ordered MgSn0.5Si0.5N2 [I-4] by DFT-PBEsol => lattice constant a 4.715 Å, lattice constant c 8.805 Å, density 4.266 g/cm³, mean distance to the nearest neighbour 1.885 Å